formula & symmetry & case & theory & calculated band gap E_g [eV] \\
\hline
K2Li2ThO4 & C2/m & -2.25% biaxial strain in the (001) plane, other dimensions held & r2SCAN & 3.98 \\